DFT results

Crystal  Space group  Case  Theory  Remark  Substitution energy [eV]
tetragonal ordered In0.5Ga0.5As0.5Sb0.5  P-4m2  substitutional Sn impurity at the As site (next to 4 Ga), 1 in every 8 substituted  SOGGA  doubtful: it includes the strain energy of another functional's geometry  0.7
tetragonal Ni6Zn2N  P4/mmm  substitutional Hg impurity at the Zn site, 1 in every 8 substituted  vdW-DF3-opt1  doubtful: it includes the strain energy of another functional's geometry  1.1
orthorhombic Ba3Sr4O7  Immm  substitutional P impurity at the O site (site 4 of 4), 1 in every 14 substituted  hybrid DFT (HSE06)  -  5.1
trigonal Pt2In3  P-3m1  substitutional Ge impurity at the Pt site, 1 in every 12 substituted  rMS-RPBEl  doubtful: it includes the strain energy of another functional's geometry  2.5
orthorhombic ordered In0.75Ga0.25As0.75Sb0.25  Pmm2  substitutional Ge impurity at the As site (next to 2 Ga and 2 In), 1 in every 12 substituted  DFT (PBEsol)  doubtful  0.9
monoclinic Ba2BiNbO6  C2/c  substitutional Sr impurity at the Ba site (site 2 of 2), 1 in every 8 substituted  DFT (r2SCAN)  doubtful: it includes the strain energy of another functional's geometry  0.1
tetragonal Ba4SbBiO  I4mm  substitutional S impurity at the Sb site, 1 in every 5 substituted  r²SCAN+D4  doubtful: it includes the strain energy of another functional's geometry  -0.7
cubic Cr3Ir  Pm-3n  substitutional Ti impurity at the Ir site, 1 in every 8 substituted  r²SCAN+rVV10+SOC  -  0.4